Simulation summary

A carbon interstitial (C_{i}) in alpha-tellurium(IV) oxide was studied in HSE (remark: a lower state may be missing; the host's gap may be too narrow; this method missed its lab check), where its transition level above valence band (+2/+1) equals 2.92 eV and its transition level below conduction band (+2/+1) equals 1.28 eV.
Interstitial Si in InAl3P4 (P-43m) (an ordered alloy) was studied in r2SCAN with HSE06 band edges (remark: a lower state may be missing; the guest may have taken a host atom's site; the host's gap may be too narrow), where its transition level above valence band (+2/0) equals 1.26 eV and its transition level below conduction band (+2/0) equals 1.14 eV.